At the r2SCAN+rVV10 level, the reaction N-H* + Si2H6 → N-SiH2(SiH3)* + H2 (first ligand exchange) on β-Si3N4(0001) with 6.0 NH2 and 6.0 NH per nm² (1.50 nm² cell) shows a H–H separation in the transition state (bond formed in the reaction) of 1.25 Å, a TS bond length of the new Si-N bond of 1.82 Å, a saddle-point distance R(N···H) of the bond broken in the reaction of 1.16 Å, a saddle-point distance R(Si···H) of the bond broken in the reaction of 2.01 Å and a TS imaginary frequency (lower bound) of 972 1/cm.